Calculated properties

Within optB86b-vdW+U, ZnCr2O4 (Fd-3m) (+1.2% biaxial strain in the (001) plane) (remark: not the ground state; doubtful: it includes the strain energy of another functional's geometry) is found to have an energy relative to the unstrained structure of -1.013 meV/atom. InAl7N8 (Cm) (+0.8% uniaxial strain along [100]) was studied in DFT-PBEsol, where its energy relative to the unstrained structure equals 0.603 meV/atom and its applied uniaxial stress (σ > 0 for tension) equals 2.296 GPa. Within DFT-r2SCAN, CuAgSe (Cmcm, #63) (applied [001]–[100] shear of +1.8%) is found to have an energy relative to the unstrained structure of 0.204 meV/atom and a shear component of the stress tensor of 0.183 GPa. Co4Hf4Ge7 (I4/mmm) (+1% biaxial strain in the (001) plane, other dimensions held) was studied in DFT-PBE, where its energy relative to the unstrained structure equals 3.717 meV/atom and its mean in-plane stress (negative in compression) equals 3.828 GPa. Within SevenNet-0 (machine-learned potential), TaW3Mo3 (Cm) (+0.5% biaxial strain in the (001) plane) is found to have an energy relative to the unstrained structure of 0.607 meV/atom and a mean in-plane stress (negative in compression) of 1.202 GPa. Within PET-MAD-S 1.6+D3(BJ) (machine-learned potential), alpha-cristobalite SiO$_{2}$ (P4$_{1}$2$_{1}$2, #92) (biaxially strained by +1.2% in the (001) plane) is found to have an energy relative to the unstrained structure of 0.753 meV/atom and a mean in-plane stress (negative in compression) of 0.708 GPa. NiRuHf$_{2}$ (P4/mmm, #123) ((001) plane strained biaxially by +2%, remaining dimensions unchanged) was studied in DFT-PBEsol (remark: doubtful), where its energy relative to the unstrained structure equals 16.12 meV/atom. CdHgZnSe3 (Imm2) (-2.25% uniaxial strain along [100]) was studied in DFT-PBEsol, where its energy relative to the unstrained structure equals 2.270 meV/atom and its applied uniaxial stress (σ > 0 for tension) equals -1.183 GPa. A nanosheet of Sc$_{2}$SeTe$_{2}$ (uniaxially strained in-plane by +1.2%, normal to a shortest lattice vector) was studied in MACE-MPA-0 (machine-learned potential), where its energy relative to the unstrained structure equals 0.851 meV/atom and its uniaxial stress (tension positive) equals 0.794 N/m. InZr$_{2}$C MAX phase (P6$_{3}$/mmc, #194) (biaxially strained by +1% in the (0001) plane) was studied in PET-MAD-S 1.6 (machine-learned potential), where its energy relative to the unstrained structure equals 2.937 meV/atom and its mean in-plane stress (negative in compression) equals 2.550 GPa. Ga$_{4}$MgCdO$_{8}$ (F$\bar{4}$3m, #216) ((001) plane strained biaxially by +2%, remaining dimensions unchanged) was studied in SevenNet-0 (machine-learned potential), where its energy relative to the unstrained structure equals 9.151 meV/atom and its mean in-plane stress (negative in compression) equals 6.127 GPa. In$_{6}$PAs$_{3}$Sb$_{2}$ (P3m1, #156) ((0001) plane strained biaxially by +2.4%, remaining dimensions unchanged) was studied in SevenNet-0 (machine-learned potential), where its energy relative to the unstrained structure equals 10.83 meV/atom and its mean in-plane stress (negative in compression) equals 2.756 GPa. Within MACE-MPA-0 (machine-learned potential), VTiO$_{4}$ (Cmmm, #65) (ε_[010] = -3%, uniaxial) is found to have an energy relative to the unstrained structure of 8.807 meV/atom and an applied uniaxial stress (σ > 0 for tension) of -9.132 GPa. Within PET-OMAD-S (machine-learned potential), Cu3Ti-type SnCu$_{3}$ ((001) plane strained biaxially by +1.5%, remaining dimensions unchanged) is found to have an energy relative to the unstrained structure of 4.819 meV/atom and a mean in-plane stress (negative in compression) of 3.547 GPa. Within DFT-PBE, Zn2SnGeO6 (R3) (-3% biaxial strain in the (0001) plane) is found to have an energy relative to the unstrained structure of 24.45 meV/atom and a mean in-plane stress (negative in compression) of -12.11 GPa. Within MACE-MPA-0 (machine-learned potential), ZnSiN2 (P3m1) (+2.25% biaxial strain in the (0001) plane, other dimensions held) is found to have an energy relative to the unstrained structure of 12.87 meV/atom and a mean in-plane stress (negative in compression) of 8.077 GPa. Within MACE-MPA-0 (machine-learned potential), TaAs (I4$_{1}$md, #109) (biaxially strained by -1% in the (001) plane) is found to have an energy relative to the unstrained structure of 4.683 meV/atom and a mean in-plane stress (negative in compression) of -4.311 GPa. Within DFT-PBEsol, Cu$_{7}$InO$_{4}$ (C2/m, #12) (biaxially strained by -2% in the (100) plane) is found to have an energy relative to the unstrained structure of 1.226 meV/atom and a mean in-plane stress (negative in compression) of -0.670 GPa. FeBi$_{2}$ScO$_{6}$ (R3, #146) (biaxially strained by +2% in the (0001) plane) was studied in SevenNet-l3i5 (machine-learned potential), where its energy relative to the unstrained structure equals 8.544 meV/atom and its mean in-plane stress (negative in compression) equals 4.985 GPa. ordered Hf$_{0.5}$Ti$_{0.5}$Si$_{2}$ (Amm2, #38) (uniaxial ε_[001] = -1.5%, ε$_{⊥}$ = 0) was studied in DFT-PBE, where its energy relative to the unstrained structure equals 2.174 meV/atom and its applied uniaxial stress (σ > 0 for tension) equals -2.807 GPa. Within PET-OMat-S+D3(BJ) (machine-learned potential), Na$_{2}$HCl (R$\bar{3}$m, #166) (biaxially strained by +0.5% in the (10$\bar{1}$0) plane) is found to have an energy relative to the unstrained structure of 0.146 meV/atom and a mean in-plane stress (negative in compression) of 0.252 GPa. Within PET-OMat-S (machine-learned potential), Fe$_{2}$BiAlO$_{6}$ (R3, #146) (ε_[0001] = -1.5%, uniaxial) is found to have an energy relative to the unstrained structure of 1.331 meV/atom and an applied uniaxial stress (σ > 0 for tension) of -2.510 GPa. ordered W$_{0.5}$Mo$_{0.5}$O$_{3}$ (P4cc, #103) ((100) plane strained biaxially by -1.5%, remaining dimensions unchanged) was studied in DFT-r2SCAN, where its energy relative to the unstrained structure equals 3.529 meV/atom and its mean in-plane stress (negative in compression) equals -2.945 GPa. Within PET-OMAD-S (machine-learned potential), OsTcO6 (P4/mmm) (+0.5% uniaxial strain along [001]) is found to have an energy relative to the unstrained structure of 0.540 meV/atom and an applied uniaxial stress (σ > 0 for tension) of 2.708 GPa. In$_{2}$Ni$_{3}$Sb$_{2}$ (C2/m, #12) (applied [100]–[010] shear of +4.5%) was studied in PET-OMAD-S (machine-learned potential), where its energy relative to the unstrained structure equals 3.850 meV/atom and its shear component of the stress tensor equals 1.567 GPa. Within PET-MAD-S 1.6 (machine-learned potential), ordered Sn$_{0.375}$Si$_{0.125}$Ge$_{0.5}$ (P3m1, #156) (biaxially strained by +1% in the (0001) plane) is found to have an energy relative to the unstrained structure of 1.928 meV/atom and a mean in-plane stress (negative in compression) of 1.123 GPa. ordered Zr$_{0.5}$Hf$_{0.5}$O$_{2}$ (P$\bar{4}$m2, #115) (biaxially strained by +2% in the (001) plane) was studied in DFT-PBEsol, where its energy relative to the unstrained structure equals 15.07 meV/atom and its mean in-plane stress (negative in compression) equals 11.09 GPa. Within vdW-DF-cx, 2H-MoTe$_{2}$ (ε_[11$\bar{2}$0] = +2%, uniaxial) is found to have an energy relative to the unstrained structure of 3.483 meV/atom and an applied uniaxial stress (σ > 0 for tension) of 2.188 GPa. trigonal Se (P3221) (-2.4% biaxial strain in the (10-10) plane) was studied in PBE+D3(BJ), where its energy relative to the unstrained structure equals 5.874 meV/atom and its mean in-plane stress (negative in compression) equals -1.541 GPa. Within MACE-MPA-0 (machine-learned potential), HgSiN$_{2}$ (P3m1, #156) ((11$\bar{2}$0) plane strained biaxially by +2.4%, remaining dimensions unchanged) is found to have an energy relative to the unstrained structure of 18.34 meV/atom and a mean in-plane stress (negative in compression) of 9.195 GPa. Al$_{2}$Sc$_{4}$YN$_{7}$ (I4mm, #107) ((100) plane strained biaxially by -2.4%, remaining dimensions unchanged) was studied in DFT-PBE, where its energy relative to the unstrained structure equals 20.46 meV/atom and its mean in-plane stress (negative in compression) equals -12.51 GPa. InCu$_{2}$ScO$_{4}$ (P2/m, #10) (biaxially strained by +0.5% in the (001) plane) was studied in revPBE, where its energy relative to the unstrained structure equals 0.380 meV/atom and its mean in-plane stress (negative in compression) equals 0.872 GPa.